crystal & space group & method & mass density [g/cm³] & signed distance to the hull of all other phases (positive above) [meV/atom] & E$_{coh}$ [eV/atom] \\
\hline
CsCeCuTe$_3$ & Cmcm & PBE & 5.38 & -59 & 3.65 \\